DFT results

When Fe4Pd3Ni (I4/mmm) (+0.8% biaxial strain in the (001) plane) is calculated with GGA-PBEsol, the lattice constant a is 3.729 Å, the lattice constant c is 14.62 Å, the density is 9.821 g/cm³, the mean distance to the nearest neighbour is 2.592 Å, the shortest distance from Pd to its first shell of neighbours is 2.577 Å and the longest distance from Pd to its first shell of neighbours is 2.647 Å.

When Cd4SSe2Te (Amm2) (at 2 GPa) is calculated with HSE06 hybrid DFT, the lattice constant a is 4.317 Å, the lattice constant b is 8.651 Å, the lattice constant c is 12.22 Å, the density is 5.582 g/cm³, the mean distance to the nearest neighbour is 2.599 Å and the shortest distance from Se to its first shell of neighbours is 2.606 Å.

When V4 W3 (I4/mmm) is calculated with r2SCAN meta-GGA, the lattice constant a is 3.076 Å, the lattice constant c is 21.31 Å, the density is 12.44 g/cm³, the mean distance to the nearest neighbour is 2.642 Å, the shortest distance from W to its first shell of neighbours is 2.651 Å and the longest distance from W to its first shell of neighbours is 3.133 Å.

When S4 Se2 V1 Zr2 (P3m1) (under 4 GPa) is calculated with r2SCAN+D3(BJ), the lattice constant a is 3.445 Å, the lattice constant c is 17.97 Å, the density is 4.669 g/cm³, the mean distance to the nearest neighbour is 2.529 Å, the shortest distance from Zr to its first shell of neighbours is 2.534 Å and the longest distance from Zr to its first shell of neighbours is 2.543 Å.